Simulation summary

| formula | space group | case | method | remark | electron affinity [eV] |
|---|---|---|---|---|---|
| zincblende HgS (110) surface | - | 4.2 Å film | PBEsol | - | 4.32 |
| tetragonal SiS2 (110) surface | I-42d | 10.0 Å film | PBEsol+D3(BJ) | - | 4.33 |
| BiS2 (001) surface | C2/m | 22.0 Å film | PBE | - | 3.88 |
| Ga2PAs (11-20) surface | R3m | 9.7 Å film | HSE06+D3(BJ)-ATM | - | 4.12 |
| GeAsSe | Pnna | free-standing 2D crystal, 1 layer | PBEsol+D3(BJ) | - | 3.52 |
| delta-CsPbI3 | Pnma | (010) surface, 9.5 Å film | PBEsol | - | 2.98 |
| Cd2SSe (11-20) surface | P3m1 | 8.4 Å film | HSE06@PBE | - | 3.97 |
| CdSb (010) surface | Pbca | 8.4 Å film | PBEsol | - | 3.95 |
| MoWS3Se | - | free-standing 2D crystal | LDA | doubtful | 4.44 |
| γ-SnF2 | P41212 | (001) surface, 6.1 Å film | HSE06 | - | 2.53 |
| α-LiAlO2 | R-3m | (11-20) surface, 8.5 Å film | PBE | - | 2.32 |
| MoSSe | P-3m1 | sheet, 2 layers | HSE06@PBE | - | 3.33 |
| GaTlTe2 (100) surface | I4/mcm | 12.5 Å film | PBEsol | - | 4.62 |
| SnGeO4 | Cmmm | (010) surface, 10.0 Å film | PBE+D3 | - | 6.51 |
| Lu2Si2O7 | C2/m | (110) surface, 5.3 Å film | PBE | - | 2.79 |
| AlInN2 (11-20) surface | P3m1 | 5.0 Å film | PBE | - | 4.36 |